* β-Nb2C (P-31m), Ag substituting for Nb, 1 in 18: SCAN+rVV10 DOS near E$_F$ (about ±0.4 eV) 0.452 states/eV per atom
* LuGaC (No. 11): r2SCAN meta-GGA DOS near E$_F$ (about ±0.4 eV) 0.114 states/eV per atom, G$_{VRH}$ 86.39 GPa, isotropic Young's modulus in the Voigt–Reuss–Hill (VRH) scheme 207.5 GPa, Poisson's ratio ν$_H$ in the Hill approximation 0.201, longitudinal acoustic velocity (polycrystalline average) 4.938 km/s, polycrystalline transverse sound velocity 3.021 km/s
* Ca2Pd3AgAs4 (P-4m2), Cd substituting for Ag, 1 in 4: HSE06 hybrid DFT DOS near E$_F$ (about ±0.4 eV) 0.287 states/eV per atom
* HfTiMnRh (No. 99): vdW-DF2 DOS near E$_F$ (about ±0.2 eV) 0.278 states/eV per atom, average band velocity magnitude at E$_F$ 3.928 10⁵ m/s